Calculated properties

Crystal; Space group; Case; Theory; Remark; Result
ZrS₂; -; free-standing 2D crystal, two monolayers stacked with a 180° twist, sulfur above sulfur; HSE06; -; calculated band gap 1.74 eV
BiAuBa; #194; -; PET-OMAD-S (machine-learned potential); -; "elastic constant C44 19.96 GPa; Poisson's ratio (Hill average) 0.268; longitudinal speed of sound in a polycrystal 2.750 km/s; transverse speed of sound in a polycrystal 1.548 km/s; elastic Debye temperature 161.8 K"
VPO₃; -; free-standing 2D crystal, two monolayers stacked with a 180° twist, oxygen above oxygen; PBE+D3(BJ); doubtful: the run may have ended in a false, metastable or unconverged electronic or spin state; work function 4.53 eV
ordered Cd₀.₇₅Zn₀.₂₅Te₀.₂₅S₀.₂₅Se₀.₅; #6; periodic 2/2 multilayer; HSE06@PBE; doubtful: the cells may differ in a second way, such as a distortion that only some of them made, so their differences needn't come from the stated change; calculated band gap 1.27 eV
WSeTe; -; free-standing 2D crystal; HSE06; -; calculated smallest direct gap 2.038 eV
MoSeTe; -; free-standing 2D crystal; LDA; doubtful; electron affinity 3.66 eV
MoTe₂; -; free-standing 2D crystal, two monolayers stacked with a 180° twist, tellurium above tellurium; LDA; -; electron affinity 4.04 eV
HfZrCN; P-6m2; 4 + 4 superlattice; PBEsol; doubtful: it includes the strain energy of another functional's geometry; formation energy -1.34 eV per atom
Al₂CO; #160; -; MACE-MPA-0 (machine-learned potential); -; bulk modulus 150 GPa
WCrN2; P63/mmc; -; PBE; doubtful: it includes the strain energy of another functional's geometry; formation energy -0.37 eV per atom
Sn₂Ni₇Si₂; #156; periodic 2/2 multilayer; optB88-vdW; -; calculated band gap 0.00 eV
ordered Sc₀.₅Al₀.₅BN₂; #156; periodic 1/1 multilayer; LDA; -; calculated band gap 1.82 eV